crystal, symmetry, case, method, remark, result
"TiN(111), with a full layer of O in the places of the next N, and H on one O in three", -, "Hf atom (bonded to 4 Br, and to O of the surface) of intact adsorbed HfBr4, coverage 1.08 per nm²", r²SCAN ΔSCF on r²SCAN+rVV10 geometries, not checked against measurements; an idealized termination; less sure for a transition metal in a compound, "work-function-corrected Hf 4f7/2 binding energy shift vs. Hf with 4 bonded Br neighbours in HfBr4 vapour (Φ of the adsorbate-free surface added) -3.56 eV; initial-state Hf 4f7/2 binding energy shift (vs. Hf bound to 4 Br in gaseous HfBr4, work function of the adsorbate-free surface added) -1.62 eV; screening contribution to the Hf 4f7/2 binding energy shift with respect to Hf bound to 4 Br in gaseous HfBr4, with the work function of the adsorbate-free surface added -1.94 eV"
amorphous form of InGaZnO4, -, "O atom (bonded to 1 In, 1 Ga and 2 Zn; 3.55 Å from the defect) at an O vacancy holding one H (charge +1; as H on metal; the missing O was bonded to 1 In and 3 Ga; nearest metals Ga at 2.0 Å, Ga at 2.3 Å, Ga at 2.4 Å, In at 2.5 Å and Ga at 3.7 Å)", HSE06 on r²SCAN geometries, such values missed their lab check; a learned potential made the glass, nuclear quadrupole coupling constant C_Q of ¹⁷O 3.89 MHz
gaseous NiCl(OH2), -, name: aquachloronickel, ωB97M-V//ωB97X-D3(BJ), not checked against measurements; a ground state's spin is unsure, "EA (adiabatic, anion made up of loosely associated fragments) 0.62 eV"
the reaction IrCl(CO)3(g) + 1/4 N2H4(g) → Ir(s) + 3 CO(g) + 1/4 N2(g) + HCl(g), -, -, r²SCAN+rVV10//rev-vdW-DF2, "this method missed its lab check, putting depositions too far uphill", "reaction energy without zero-point or thermal corrections 2.01 eV; reaction free energy ΔG(T = 200 °C, pi = 1 bar for each gas) -0.19 eV; reaction free energy ΔG(T = 300 °C, pi = 1 bar for each gas) -0.59 eV; reaction free energy ΔG(T = 400 °C, pi = 1 bar for each gas) -0.99 eV"
the reaction NH* → H* + N* on Al/Rh-terminated RhAl(110), -, -, harmonic transition-state theory on RPBE//rev-vdW-DF2, -, "decadic logarithm of the forward rate coefficient in s⁻¹ at 200 °C -4.8; decadic logarithm of the forward rate coefficient in s⁻¹ at 300 °C -1.6; decadic logarithm of the forward rate coefficient in s⁻¹ at 400 °C 0.6; log10(k_rev/s⁻¹) at 300 °C, per site at unit coverages 4.1"
"MeSH adsorbed on W(110), with half a layer of O in threefold hollows (2×1)", -, "coverage 0.88 per nm², reacted: split into CH3S (on W) and H (on W), 1 S-H bond opened", r²SCAN+rVV10, not checked against measurements; other products may be lower, energy change on reactive adsorption of the gas-phase molecule (negative if exothermic) -2.48 eV
gaseous AlCl3(NHMe2)⁻, -, "doublet, anion of: trichloro(dimethylamine)aluminium", ωB97X-D3(BJ), the ion is at best metastable, center-to-ligand d_min(Al–Cl) 2.220 Å; longest center-to-ligand Al–Cl distance 2.404 Å; Al–N distance 2.096 Å; θ_min(Cl–Al–Cl) 100 deg; maximum Cl–Al–Cl valence angle 156 deg; narrowest Cl–Al–N angle 81 deg
NiAl, Pm-3m, "vacancy-mediated migration of titanium, substituting for Ni, as a complex with a vacant Ni site", RPBE on r²SCAN geometries, the same calculation in r2SCAN missed its lab check; an upper bound, activation energy of diffusion at a fixed vacancy concentration 2.30 eV
YAG (Y3Al5O12), Ia-3d, "tungsten substituting for aluminum, Wyckoff 16a site, 6-fold coordinated by O, mean neighbour distance 1.92 Å", HSE06, -, "shortest W–O bond length, q = 0 2.09 Å; displacement of W from the lattice site in charge state 0 0.00 Å; shortest W–O bond length, q = -1 2.07 Å; displacement of W from the lattice site in charge state -1 0.22 Å"
Si3N4, -, "PKA on the Si sublattice, one simulation in a β-Si3N4-type supercell of 182 atoms at 0 K, atom bound to 4 N atoms given 35.7 eV of kinetic energy in the [0.23 0.03 -0.26 1] direction, 60° off the direction of a bonded atom, along a line passing 1.2 Å from the N atom 3.4 Å further on", r²SCAN molecular dynamics, -, number of N lattice sites left unoccupied 0.00; number of Si lattice sites left unoccupied 1; final count of defect atoms (interstitials + shifted atoms + antisites) 2; number of replacement atoms (excluding antisites) 0.00; final PKA distance d_final from its starting site 3.6 Å
the gas-phase dissociation SnCl4(NMe3)⁻ → SnCl4⁻ + NMe3, -, -, ωB97M-V//ωB97X-D3(BJ), not checked against measurements, 0 K dissociation energy 0.47 eV
the reaction CH2NCH* → CH2* + HCN* on Ni/Si-terminated NiSi(010) (axes b < a < c), -, -, optB88-vdW//rev-vdW-DF2, not checked against measurements, ΔE of reaction with adsorbates at infinite separation -0.31 eV
gaseous dmae, -, name: 2-dimethylaminoethoxyl radical, binary-encounter-Bethe (BEB) theory on Hartree-Fock orbitals with an ωB97M-V threshold, not checked against measurements, total electron-impact ionization cross section at 70 eV 13.5 Å²; total electron-impact ionization cross section at 100 eV 13.4 Å²; total electron-impact ionization cross section at 200 eV 11.0 Å²; total electron-impact ionization cross section at 500 eV 6.57 Å²; total electron-impact ionization cross section at 1000 eV 4.01 Å²
gas-phase dissociation Al(vinyl) → Al + C2H3, -, -, ωB97M-V//ωB97X-D3(BJ), not checked against measurements, energy required to break the bond at T = 0 K 3.49 eV
Ta4N3, I4/mmm, "aluminum substituting for tantalum, chemically ordered alloy, lowest inequivalent site, X-rich limits defined by the pure elements or by vacancies becoming spontaneous, ignoring other phases", PBEsol on r²SCAN geometries, not checked against measurements, "defect formation energy of dissolved Al, Ta-rich chemical potentials, bulk Al reference 0.74 eV; defect formation energy of dissolved Al, N-rich chemical potentials, bulk Al reference -0.27 eV"
S substituting for Ni at the coincidence interface of NiAl(110) with two sheets of graphene, -, "1 solute per 1.04 nm², 9:20 surface-cell coincidence, twist 30°, graphene strain 0.8% and -1.2%", r²SCAN+rVV10, "not checked against measurements; an idealized interface, with no sites tried inside the graphene; the solute relaxes over 1 Å off that site", "solute binding energy at the most stable site relative to a substitutional site in bulk NiAl, negative if bound -3.09 eV"
CoCl2(10-14) surface, -, "reaction Co* + 2 Cl* + CO(g) → Co vacancy + CoCl2(CO)(g) at a top Co atom (originally bonded to 5 Cl), simulation cell with a 1.49 nm² cross-section parallel to the surface", ωB97M-V//r²SCAN+rVV10, not checked against measurements; another spin state is close in energy, overall ΔE per removed atom 3.33 eV
non-polar orthorhombic (Pbcn) Hf0.5Zr0.5O2 with Al on 3.12% of the cation sites and Ta on 3.12% of the cation sites, -, "stress-free, one quasi-random Hf15Zr15AlTaO64 cell", PBEsol, not checked against measurements, shortest lattice parameter of the pseudocubic cell 4.925 Å; intermediate pseudocubic lattice constant 5.178 Å; longest pseudocubic lattice parameter 5.671 Å
amorphous In-Ga oxide (In:Ga = 2:1), -, "Ga atom (bonded to 6 O; 3.77 Å from the defect) at interstitial H (charge -1; as a hydroxyl; nearest metals Ga at 2.3 Å, In at 2.6 Å, Ga at 2.7 Å, In at 3.0 Å and Ga at 3.5 Å)", LAK on r²SCAN geometries, "such values missed their lab check; a learned potential made the glass; it may ionize in a larger cell; metals trap two of the electrons, and in HSE06 such forms are almost never as stable as charge +1; includes a lasting rearrangement of the glass", gallium-71 quadrupolar coupling C_Q 9.3 MHz
Ni2TaAl, Fm-3m, "(111) top surface, current along [10-1], single crystal with fully diffuse surfaces", RPBE + a Boltzmann size-effect model, not checked against measurements; its bulk resistivity comes from a calculation that missed its lab check; the lattice has imaginary phonons at 295 K in one or more functionals, "ρ_film (5 nm, 295 K) 77.1 uOhm cm; ρ_film (10 nm, 295 K) 69.0 uOhm cm; ρ_film (20 nm, 295 K) 65.3 uOhm cm"
decomposition of adsorbed CNH to adsorbed NH and adsorbed atomic carbon over the Ni-terminated (100) surface of δ-Ni2Si (lattice constants b < a < c), -, -, harmonic transition-state theory on r²SCAN+rVV10//rev-vdW-DF2, the same calculation in rev-vdW-DF2 missed its lab check on barriers, "decadic logarithm of the forward rate coefficient in s⁻¹ at 200 °C -6.5; decadic logarithm of the forward rate coefficient in s⁻¹ at 300 °C -3.2; decadic logarithm of the forward rate coefficient in s⁻¹ at 400 °C -0.8; log10(k_rev/s⁻¹) at 300 °C, per site at unit coverages 3.5"
"tetragonal P42/nmc phase of HfO2 with Al (12.5% of cation sites) and Ge (6.25% of cation sites), charge-balanced by vacancies on 3.12% of the O sublattice", -, "no applied stress, one SQS realization with cell contents Hf26Al4Ge2O62", r2SCAN, "not checked against measurements; the tetragonal cell is distorted, and is tetragonal only on average", shortest lattice parameter of the pseudocubic cell 5.013 Å; intermediate pseudocubic lattice constant 5.030 Å; longest pseudocubic lattice parameter 5.165 Å
pair of neutral Mg and Zr atoms in vacuum, -, "lowest-energy state found, separate α and β spatial orbitals", scalar-relativistic r²SCAN, -, ⟨S^2⟩ at 1.8 Å separation 6.22; ⟨S^2⟩ at 2 Å separation 6.22; ⟨S^2⟩ at 2.2 Å separation 6.17; ⟨S^2⟩ at 2.4 Å separation 6.02; ⟨S^2⟩ at 2.6 Å separation 6.01
otherwise H-covered Si(001)-2×1, -, "band of the scissor of SiH2 bonded to Cl and Si (one mode per cell) at the reacting site after the step SiH2Cl2(g) → SiH2Cl* + Cl* (at the two atoms of one dimer (bare Si and bare Si)), 2.4 nm² cell", PBEsol, "not checked against measurements; the product may have lower forms; rough, from few k-points", "IIR per cell (in-plane, x + y) 120 km/mol"
bulk FeCl2 crystal, C2/m, etch reaction FeCl2(s) + H2(g) → FeHCl(g) + HCl(g), r²SCAN+rVV10, -, overall ΔE per removed atom 3.93 eV
pristine rhodium (111) substrate, -, "O atom (in O2; bonded to O, and to 2 Rh of the surface) of reacted O3 (split into O (on Rh) and O2 (on Rh)), coverage = 1.01/nm2", r²SCAN+rVV10, other products may be lower, "bond length d(O-O) 1.41 Å; minimum O–Rh bond distance to the substrate 2.07 Å; largest O(adsorbate)–Rh(surface) bond distance 2.08 Å; height along the surface normal, measured from the adsorbate-free slab's topmost heavy atom 1.7 Å"
gas-phase dissociative electron attachment e⁻ + GeH3(OtBu) → GeH2(OtBu)⁻ + H, -, -, r²SCAN-D4//ωB97X-D3(BJ), not checked against measurements, 0 K thermochemical limit for the reaction 1.64 eV
the aqueous reaction HF + Si(OH)(OSiH3)(NHSiH3)2 → SiH3(OH) + SiF(OH)(NHSiH3)2, -, "undissociated molecules at 1 mol/L in pure water, no explicit solvent", DLPNO-CCSD(T)/CBS//B3LYP-D4 plus ωB97M-V/SMD solvation, checked against only a few measurements; the continuum hydrates HF too weakly, ΔG of reaction (25 °C) -28.8 kJ mol⁻¹
CH3C(CH2)CH3 adsorbed on the (110) facet of Al3Ti with Al as the terminating layer, -, -, rev-vdW-DF2, this method missed its lab check, chemisorption or physisorption energy (negative if bound) -0.53 eV; E_form using CH4 gas and H2 gas as references 2.77 eV
isolated slab with 4 metal-atom layers built from bulk ferroelectric Pca21 HfO2 in the (001) orientation, -, "c-axis polarization, 2 H2O added to each side of the slab, in-plane cell area 26 Å²", LDA on r²SCAN+rVV10 geometries, not checked against measurements; it may have no barrier to the lower form; sensitive to the arrangement of H; only metastable, E_vac at the face with positive polarisation charge referenced to E_vac at the face with negative polarisation charge -0.58 eV
gaseous TeCl(NMe2), -, name: chloro(dimethylamido)tellurium, ωB97M-V without VV10//ωB97X-D3(BJ), not checked against measurements, mean static electronic polarizability volume α′ 13.3 Å^3
α-quartz SiO2, P3_221, "potassium-carbon pair (K_i–C_O), charge -1, C1 symmetry, local vibrational mode: the only one, in a phonon gap", HSE06 at r²SCAN's lattice, "its lab check passed, but had no case like this", harmonic vibrational frequency 1041 cm⁻¹